crystal, symmetry, theory, calculated energy gap [eV]
Sr3NaSiS3, Pban, HSE06, 1.53